Computed values

formula; case; functional; remark; gain of s electrons in the atom's sphere (relative to the same atom without the defect)
InGaZnO₄ (amorphous, quench rate = 3 K/ps); "Ga atom (with a share of the trapped electrons; neighbours O at 1.90, 1.91 and 1.95 Å; nearest metal In at 2.73 Å; 2.55 Å from the defect) at an O vacancy holding one H (charge -1; as H on metal; the missing O was bonded to 3 Ga; nearest metals Ga at 1.9 Å, Ga at 2.4 Å, Ga at 2.5 Å, Ga at 2.7 Å and Zn at 3.4 Å)"; r2SCAN; "a learned potential made the glass; it may ionize in a larger cell; metals trap two of the electrons, and in HSE06 such forms are almost never as stable as charge +1"; 0.11